hydroxylated α-cristobalite SiO2(101) (single silanols, 4.9 OH/nm²), Mg atom (bonded to 4 N, and to O of the surface) of intact adsorbed bis(N,N'-diisopropylacetamidinato)magnesium, adsorbed at an areal density of 0.61/nm² by r2SCAN+rVV10 (remark: at best metastable, as a reacted form is lower) -> shortest Mg–N bond length 2.09 angstrom, largest bonded Mg–N distance 2.32 angstrom, Mg–O bond length to the surface 2.12 angstrom, z − z(top heavy atom of the adsorbate-free surface) 1.8 angstrom